First-principles data

Ga3Zn3CuPd2 in No. 189 | r²SCAN | σ_abs/V for a small spherical nanoparticle in water at λ = 400–700 nm: 12 μm²/μm³ | σ_abs/V for a small spherical nanoparticle in water at λ = 700–1350 nm: 3.7 μm²/μm³
La3CS2 in No. 15 | r²SCAN | σ_abs/V for a small spherical nanoparticle in water at λ = 400–700 nm: 13 μm²/μm³ | σ_abs/V for a small spherical nanoparticle in water at λ = 700–1350 nm: 16 μm²/μm³
Mg2Pd2Pt3 in C2/m | r²SCAN | σ_abs/V for a small spherical nanoparticle in water at λ = 400–700 nm: 16 μm²/μm³ | σ_abs/V for a small spherical nanoparticle in water at λ = 700–1350 nm: 3.8 μm²/μm³
Au3Cs2Sb4 in No. 69 | r2SCAN+rVV10 | σ_abs/V for a small spherical nanoparticle in water at λ = 400–700 nm: 12 μm²/μm³ | σ_abs/V for a small spherical nanoparticle in water at λ = 700–1350 nm: 5.7 μm²/μm³
Ta3Ru in Immm | r²SCAN | σ_abs/V for a small spherical nanoparticle in water at λ = 400–700 nm: 10 μm²/μm³ | σ_abs/V for a small spherical nanoparticle in water at λ = 700–1350 nm: 3.5 μm²/μm³
SnGa3Ag4Ba2 in No. 115 | r²SCAN | σ_abs/V for a small spherical nanoparticle in water at λ = 400–700 nm: 28 μm²/μm³ | σ_abs/V for a small spherical nanoparticle in water at λ = 700–1350 nm: 4.9 μm²/μm³
La2AuAl3 in P63/mmc | r²SCAN | σ_abs/V for a small spherical nanoparticle in water at λ = 400–700 nm: 14 μm²/μm³ | σ_abs/V for a small spherical nanoparticle in water at λ = 700–1350 nm: 4.7 μm²/μm³
Zn2Ir3Hf in No. 65 | r²SCAN | σ_abs/V for a small spherical nanoparticle in water at λ = 400–700 nm: 12 μm²/μm³ | σ_abs/V for a small spherical nanoparticle in water at λ = 700–1350 nm: 5.8 μm²/μm³
BaSr3Ni in I4mm | r2SCAN+rVV10 | σ_abs/V for a small spherical nanoparticle in water at λ = 400–700 nm: 40 μm²/μm³ | σ_abs/V for a small spherical nanoparticle in water at λ = 700–1350 nm: 7.7 μm²/μm³
Ga6RuCa2 in No. 164 | r²SCAN | σ_abs/V for a small spherical nanoparticle in water at λ = 400–700 nm: 15 μm²/μm³ | σ_abs/V for a small spherical nanoparticle in water at λ = 700–1350 nm: 3.4 μm²/μm³
Ag8Se in I4/mmm | r²SCAN | σ_abs/V for a small spherical nanoparticle in water at λ = 400–700 nm: 24 μm²/μm³ | σ_abs/V for a small spherical nanoparticle in water at λ = 700–1350 nm: 5.0 μm²/μm³
Sn2GaSc6 in No. 189 | r²SCAN | σ_abs/V for a small spherical nanoparticle in water at λ = 400–700 nm: 17 μm²/μm³ | σ_abs/V for a small spherical nanoparticle in water at λ = 700–1350 nm: 4.1 μm²/μm³
Zn2Rh3Si2 in No. 166 | r²SCAN | σ_abs/V for a small spherical nanoparticle in water at λ = 400–700 nm: 21 μm²/μm³ | σ_abs/V for a small spherical nanoparticle in water at λ = 700–1350 nm: 7.7 μm²/μm³
MnPbO3 in No. 221 | r2SCAN+U | σ_abs/V for a small spherical nanoparticle in water at λ = 400–700 nm: 8.9 μm²/μm³ | σ_abs/V for a small spherical nanoparticle in water at λ = 700–1350 nm: 21 μm²/μm³
Pd2MgCa8 in No. 12 | r²SCAN | σ_abs/V for a small spherical nanoparticle in water at λ = 400–700 nm: 57 μm²/μm³ | σ_abs/V for a small spherical nanoparticle in water at λ = 700–1350 nm: 5.4 μm²/μm³
Pt2SrSi2 in No. 129 | r²SCAN | σ_abs/V for a small spherical nanoparticle in water at λ = 400–700 nm: 30 μm²/μm³ | σ_abs/V for a small spherical nanoparticle in water at λ = 700–1350 nm: 4.8 μm²/μm³
Zr2Pd3Au in P4mm | r²SCAN | σ_abs/V for a small spherical nanoparticle in water at λ = 400–700 nm: 9.3 μm²/μm³ | σ_abs/V for a small spherical nanoparticle in water at λ = 700–1350 nm: 8.3 μm²/μm³
Pd7CaGe2 in No. 139 | r²SCAN | σ_abs/V for a small spherical nanoparticle in water at λ = 400–700 nm: 19 μm²/μm³ | σ_abs/V for a small spherical nanoparticle in water at λ = 700–1350 nm: 5.5 μm²/μm³
Al2PtPd5 in No. 55 | r²SCAN | σ_abs/V for a small spherical nanoparticle in water at λ = 400–700 nm: 13 μm²/μm³ | σ_abs/V for a small spherical nanoparticle in water at λ = 700–1350 nm: 5.1 μm²/μm³
MnEuSrO4 in No. 107 | r2SCAN+U | σ_abs/V for a small spherical nanoparticle in water at λ = 400–700 nm: 7.4 μm²/μm³ | σ_abs/V for a small spherical nanoparticle in water at λ = 700–1350 nm: 16 μm²/μm³
TiMo4 in R-3m | r²SCAN | σ_abs/V for a small spherical nanoparticle in water at λ = 400–700 nm: 9.7 μm²/μm³ | σ_abs/V for a small spherical nanoparticle in water at λ = 700–1350 nm: 3.2 μm²/μm³
Au2PdY in No. 69 | r²SCAN | σ_abs/V for a small spherical nanoparticle in water at λ = 400–700 nm: 17 μm²/μm³ | σ_abs/V for a small spherical nanoparticle in water at λ = 700–1350 nm: 5.7 μm²/μm³
Nb2Hf3Ge3 in No. 193 | r²SCAN | σ_abs/V for a small spherical nanoparticle in water at λ = 400–700 nm: 13 μm²/μm³ | σ_abs/V for a small spherical nanoparticle in water at λ = 700–1350 nm: 4.4 μm²/μm³
Y6SbP2S3 in C2/m | r²SCAN | σ_abs/V for a small spherical nanoparticle in water at λ = 400–700 nm: 12 μm²/μm³ | σ_abs/V for a small spherical nanoparticle in water at λ = 700–1350 nm: 24 μm²/μm³